Computed values

According to B3LYP-D4/C-PCM with 12 explicit outer waters, the aqueous [Ce(C<sub>4</sub>H<sub>5</sub>NO<sub>4</sub>)(H<sub>2</sub>O)<sub>6</sub>]⁺ ion (tricapped trigonal prismatic, doublet, ligand bound by 1 amine N and 2 carboxyl O; ligand, in any protonation state: iminodiacetate) has an average Ce–O(carboxyl) bond length of 2.497 angstrom, an average Ce–N(amino) bond distance of 2.798 angstrom, a mean cerium–oxygen distance for inner-sphere water ligands of 2.642 angstrom, a n<sub>HB</sub> donated to outer-shell waters of 12 and a n<sub>HB</sub> accepted from outer-shell waters of 9.
At the B3LYP-D4/C-PCM with 12 explicit outer waters level, the aqueous [Ce(C<sub>4</sub>H<sub>4</sub>O<sub>5</sub>)(H<sub>2</sub>O)<sub>6</sub>]⁺ ion (tricapped trigonal prismatic, doublet, ligand bound by 1 alcohol OH and 2 carboxyl O, protonated at coordinated alcohol O; ligand, in any protonation state: L-malate) shows an average Ce–O(carboxyl) bond length of 2.533 angstrom, an average Ce–alcohol OH distance of 2.580 angstrom, a mean cerium–oxygen distance for inner-sphere water ligands of 2.638 angstrom, a n<sub>HB</sub> donated to outer-shell waters of 12 and a n<sub>HB</sub> accepted from outer-shell waters of 8.